Task: estimate the DFT (LDA) result for the neutral point defect Ge_i in Ge9C (Cm, #8) (periodic cell with 30 atoms).
Answer: density of states within about 0.4 eV of the Fermi level 0.141 states/eV per atom

Q: What does DFT-PBEsol give for the point defect Fe_Al in L12 Al3Ti (substituted fraction x = 1/24) (remark: doubtful)?
A: The net spin moment of the cell is 0.767 μB.

Q: What does r²SCAN+rVV10 give for the neutral point defect O_i in Pb4S3Se (Cmmm, #65) (32-atom cell, chemical potentials of the pure elements) (remark: doubtful: it includes the strain energy of another functional's geometry)?
A: The formation energy is -0.43 eV.

Q: What does DFT-PBEsol give for Ag5F3Br2 (C2/m, #12)?
A: The volume is 17.5 Å³ per atom.

Task: estimate the AM05 result for the point defect Se_Te in BiPd2Te3 (P-3m1, #164) (substituted fraction x = 1/18).
Answer: density of states within about 0.4 eV of the Fermi level 0.495 states/eV per atom

Q: What does rigid-ion Morse (force field) give for the (001) surface of GeO2 (C2/m) (6.0 Å film)?
A: The surface energy is 1.42 J/m².

Q: What does DFT-PBEsol give for the (010) facet of MoZrN2 (Pnma, #62) (6.1 Å thick)?
A: The work function is 3.72 eV.

Task: estimate the DFT-PBEsol result for Cu substituting for Pd in a sheet of PdSnSe4 (1 in 6) (remark: doubtful: the moment doesn't fit the electron count, so bands are partly filled on this k-mesh).
Answer: net spin moment of the cell 0.711 μB and largest spin moment on one atom 0.131 μB

Task: estimate the r²SCAN+rVV10 result for the point defect As_Se (site 2 of 3) in Cs2P2MnSe6 (P21/c, #14) (4.17% As substitution).
Answer: net spin moment of the cell 19 μB and largest spin moment on one atom 4.545 μB

Q: What does DFT-PBEsol give for the point defect Zr_Cr in A15 RhCr3 (substituted fraction x = 1/24) (remark: doubtful)?
A: The density of states within about 0.4 eV of the Fermi level is 1.408 states/eV per atom, the spin polarisation near the Fermi level is 0.43 %, the net spin moment of the cell is 1.742 μB and the largest spin moment on one atom is 0.680 μB.

Q: What does DFT-r2SCAN give for the (100) surface of SrTe2 (I4/mcm) (3.5 Å film)?
A: The surface energy is 0.50 J/m².

Q: What does DFT-PBEsol give for the point defect W_Ir (site 1 of 2) in IrTa (Pmma, #51) (substituted fraction x = 1/12)?
A: The substitution energy is 1.87 eV.

Task: estimate the SOGGA result for the point defect W_In in beta-InSe (substituted fraction x = 1/16) (remark: doubtful: it includes the strain energy of another functional's geometry).
Answer: substitution energy 3.92 eV

Task: estimate the DFT-HSE06 result for the point defect Al_In (site 4 of 6) in GaIn6As2Sb5 (R3m, #160) (16.7% Al substitution).
Answer: theoretical gap between filled and empty levels 0.000 eV

Q: What does DFT-PBEsol give for the (001) facet of TlBeBr3 (C2/m, #12) (5.4 Å thick)?
A: The electron affinity is 2.92 eV.

Q: What does DFT-HSE06 give for Sn2CaSe3 (C2/m, #12)?
A: The theoretical smallest direct gap is 1.030 eV and the hole mass (harmonic mean over directions) is 0.148 m_e.

Task: estimate the DFT-r2SCAN result for TiHfSr2Ba2S8 (Amm2, #38) (remark: doubtful: the cell and its end members may not have kept one structure).
Answer: energy of mixing from BaSrTiS4 and BaSrHfS4 in the I4mm structure 0.498 meV/atom

Q: What does DFT-HSE06 give for a thin film exposing the (100) face of Zn3Pt (~8 Å thick, outermost Pt replaced by Pd)?
A: The theoretical band gap is 0.00 eV.

Task: estimate the rVV10 result for Sc5CN4 (I4/m, #87).
Answer: density of states within about 0.2 eV of the Fermi level 0.309 states/eV per atom

Q: What does HISS give for the (010) facet of GaInP2 (Cm, #8) (6.0 Å thick) (remark: doubtful: it includes the strain energy of another functional's geometry)?
A: The surface energy is 0.88 J/m².

Task: estimate the BEEF-vdW result for the neutral point defect Pt_Ga in GaPtV (I4mm, #107) (27-atom cell, chemical potentials of the pure elements) (remark: doubtful: it includes the strain energy of another functional's geometry).
Answer: formation energy -0.51 eV

Task: estimate the DFT-r2SCAN result for the neutral point defect V_As in Ni2YCaAs2 (P-3m1, #164) (periodic cell with 24 atoms).
Answer: density of states within about 0.4 eV of the Fermi level 0.535 states/eV per atom

Task: estimate the DFT-r2SCAN result for the (101) facet of Ru3MnV2 (P4/mmm, #123) (11.3 Å thick) (remark: not the ground state; doubtful).
Answer: work function 3.90 eV

Q: What does vdW-DF3-opt1 give for the (11-20) facet of TiHf2SiC4 (P3m1, #156) (8.5 Å thick)?
A: The theoretical smallest direct gap is 0.782 eV.

Task: estimate the DFT-HSE06 result for the point defect As_Si (site 4 of 4) in Pd3CoSi4 (Pm, #6) (substituted fraction x = 1/16) (remark: doubtful: it includes the strain energy of another functional's geometry).
Answer: substitution energy 0.61 eV

Task: estimate the SCAN+rVV10 result for the (110) facet of YSO (Cmce, #64) (7.7 Å thick).
Answer: ionization potential 4.72 eV

Task: estimate the DFT-PBEsol result for the (001) facet of LaLiGe2 (Pnma, #62) (16.2 Å thick).
Answer: work function 3.51 eV

Task: estimate the DFT-r2SCAN result for the neutral point defect Sb_i in In7AsSb6 (I-4m2, #119) (periodic cell with 28 atoms).
Answer: largest shift of a host atom 1.837 Å

Task: estimate the DFT (LDA) result for a neutral Ta vacancy in TaIr3Al2 (P4/mmm) (24-atom cell, from the pure elements) (remark: doubtful: it includes the strain energy of another functional's geometry).
Answer: formation energy 4.36 eV

Q: What does optB88-vdW give for NbAu6Zn (P4/mmm)?
A: The density of states within about 0.4 eV of the Fermi level is 0.826 states/eV per atom.

Q: What does DFT-PBEsol give for Ga2Mn2Si (P-3m1, #164)?
A: The formation energy is -0.21 eV per atom.

Task: estimate the MACE-MPA-0 (machine-learned potential) result for Bi2ZnO6 (P-31m, #162).
Answer: elastic constant C44 30.64 GPa, Poisson's ratio (Hill average) 0.370, longitudinal speed of sound in a polycrystal 4.319 km/s, transverse speed of sound in a polycrystal 1.961 km/s and elastic Debye temperature 276.3 K